Computed values

Compound	Symmetry	System	Theory	Remark	Result
am-SiO2 with a surface concentration of 4.1 Si-CH3 moieties per nm²	-	O atom (in C5H2F6O2; bonded to H and C; donating an H bond to O) of reacted hexafluoroacetylacetone (enol) (turned into C6H5F6O2 (with CH3 from the slab, on Si)), 0.69 nm⁻² coverage	HSE06 ΔSCF on r²SCAN+rVV10 geometries	its lab check passed, but had no case like this; one small patch, and a learned potential made the glass; other products may be lower	O 1s XPS binding energy referred to the vacuum level of the surface before adsorption and calibrated to a single measured peak 538.56 eV; XPS chemical shift of O 1s from the substrate component 1.28 eV
Cl_i in a-In-Zn-O (In:Zn = 1:3)	-	at a site where it rests at charge -1 as a chloride ion, with Cl bonded to Zn at 2.40 Å, Zn at 2.40 Å, Zn at 2.41 Å, Zn at 2.61 Å, Fermi level at the conduction band minimum, against ½Cl2	r2SCAN	a learned potential made the glass; not checked against measurements; one site in one model	defect formation energy, q = -1 -0.35 eV
bixbyite In2O3	-	Cu_In, In site symmetry S6, defect charge 0, unpaired e⁻: 2	HSE06	-	on-site spring constant k_min of copper in the most compliant direction 11.9 eV/Å²; middle eigenvalue of the on-site force-constant matrix of Cu 14.6 eV/Å²; Cu self-force constant along the stiffest principal axis 14.6 eV/Å²
diamond-cubic Ge	#227	Co_Ge, net magnetization 1 μB (q = 0), 2 μB (q = -1)	HSE06	may be a broken-symmetry spin state; depends on the cell's size	offset ΔQ of the potential energy curve minima for charge states 0 and -1 1.67 amu^½ Å; largest atom displacement on changing charge state, 0/-1 0.06 Å
reaction RuO(dmbd)* → Ru(dmbd)* + O* on Ru(10-15)	-	dmbd: 2,3-dimethylbutadiene	optB88-vdW//rev-vdW-DF2	the same calculation in rev-vdW-DF2 missed its lab check; the barrier may be too low, as DFT didn't follow the whole path	activation barrier relative to the adsorbed reactant 0.36 eV
bare (0001)-oriented β-Si3N4 surface	-	Cl atom (in Cl3Si; bonded to Si, and to Si of the surface) of reacted SiCl4 (split into Cl3Si (on N and Si) and Cl (on Si)), 0.67 nm⁻² coverage	r²SCAN+rVV10	the surface is metastable, as it has a lower form; other products may be lower	bond distance R(Cl–Si) 2.15 Å; adsorbate–substrate bond distance d(Cl–Si) 2.31 Å; height relative to the topmost heavy atom of the surface before adsorption 1.7 Å
low-density non-crystalline InGaZnO4 (mass density 5.24 g/cm³)	-	O atom (bonded to 2 In and 2 Zn at 1.98 to 2.19 Å), no defects, quench #5	HSE06 on r²SCAN geometries	such values missed their lab check; a learned potential made the glass	C_Q(¹⁷O) 2.46 MHz
bare RuAl(110) surface	-	N atom (bonded to 2 C and Zr; N-C 1.43 Å, N-Zr 2.08 Å) of intact adsorbed Zr(NMe2)4, 1.00 nm⁻² coverage	PBEsol ΔSCF on r²SCAN+rVV10 geometries	its lab check passed, but had no case like this	N 1s binding energy (referenced to the Fermi level, calibrated to one measured line) 398.21 eV
the aqueous reaction NH2OH + Zr(OH)3(OZr(OH)3) → Zr(OH)3(ONH2) + Zr(OH)4	-	undissociated molecules at 1 mol/L in pure water, no explicit solvent	DLPNO-CCSD(T)/CBS//B3LYP-D4 plus ωB97M-V/SMD solvation	checked against only a few measurements	reaction free energy at 25 °C -8.0 kJ/mol
gaseous InClBr2	-	name: dibromochloroindium	binary-encounter-Bethe (BEB) theory on Hartree-Fock orbitals with an ωB97M-V threshold	not checked against measurements	total EI cross section (12 eV) 0.181 Å²; total EI cross section (15 eV) 2.24 Å²; total EI cross section (20 eV) 5.88 Å²; total EI cross section (30 eV) 10.1 Å²; total EI cross section (50 eV) 13.4 Å²; total EI cross section (70 eV) 13.9 Å²
inward migration of atomic hydrogen at the (111) surface of copper	-	θ_H = 2.0 atoms/nm², lowest surface minimum → lowest subsurface minimum ≤ 2.15 Å deep	rev-vdW-DF2	-	overall energy barrier without zero-point correction 0.75 eV; change in the energy barrier on including zero-point energy 0 eV; frequency factor at 300 °C 9e+12 s⁻¹
bare W(110) slab	-	reaction MoCl5 → MoCl4* + Cl* at a full inhibitor layer of tris(dimethylamino)(methyl)silane (bound by SiMe(NMe2)3 → SiC5H15N2* + C2H6N*; 1.3 per nm²), lateral cell area: 1.48 nm²	rev-vdW-DF2//r²SCAN+rVV10	not checked against measurements; the inhibitors move aside, over an unknown barrier	transition-state energy relative to the separated reactants -2.66 eV; activation energy from the adsorbed state 0.22 eV; increase in TS energy caused by the inhibitor, relative to the uninhibited surface, each at its best site 3.47 eV; ΔE_r for forming the adsorbed products from the non-interacting reactants -2.72 eV